- tetragonal Nb2PdSi2 (100) [No. 127], 12.8 Å film: r2SCAN+SOC (remark: doubtful: it includes the strain energy of another functional's geometry) surface energy 2.46 J/m²
- orthorhombic LaSO (110) [No. 64], 10.7 Å film: HSE06@PBE calculated smallest direct gap 3.000 eV
- cubic ordered Al0.25In0.75N [No. 221]: HSE06 calculated band gap 1.68 eV
- tetragonal Hf2NbC3 [No. 139]: LDA density of states within about 0.2 eV of the Fermi level 0.246 states/eV per atom
- YRuIrB2 [I-4m2]: SG4 density of states within about 0.4 eV of the Fermi level 0.315 states/eV per atom
- La2IrRhAu [Pm]: LDA (VWN) density of states within about 0.4 eV of the Fermi level 0.639 states/eV per atom
- In3Te4 [R-3m], Sb substituting for In (site 1 of 2), 1 in 12: MACE-MPA-0 (machine-learned potential) (remark: doubtful: it includes the strain energy of another functional's geometry) substitution energy 0.51 eV
- monoclinic Ca2Zn2AsPH2 [No. 8]: r2SCAN formation energy -0.82 eV per atom
- tetragonal Sc3RhCo2 (101) [No. 123], 11.8 Å film: HSE06 (remark: doubtful: it includes the strain energy of another functional's geometry) surface energy 1.83 J/m²
- monoclinic Hf2ZrSnS8 [No. 6], 2D sheet, 1 layer: r2SCAN+rVV10 electron affinity 5.60 eV
- rhombohedral CaLa2ZrO6 (11-20) [No. 148], 11.9 Å film: PBEsol ionization potential 5.35 eV
- triclinic Ga8Te3SeS4 [No. 1], neutral native tellurium interstitial (Te_i), 32-atom cell, from the pure elements: rVV10 formation energy 1.96 eV
- tetragonal RuRhNi2Al4 [No. 123], silver-for-ruthenium substitution (Ag_Ru), 1 in 4: MACE-MPA-0 (machine-learned potential) substitution energy 1.80 eV
- orthorhombic Fe2CoNi (110) [No. 47], 8.1 Å film: r2SCAN net magnetic moment 2.02 μB per atom
- monoclinic Nb2VS6 [No. 8]: HSE06+D3(BJ) (remark: doubtful: the reference from which the result counts may be unsound) energy of mixing from NbS2 and VS2 in the R3m structure -25.11 meV/atom
- monoclinic ScGa3Al3N7 [No. 8]: HSE06 calculated widest gap near the Fermi level 4.000 eV, calculated gap between filled and empty levels 4.000 eV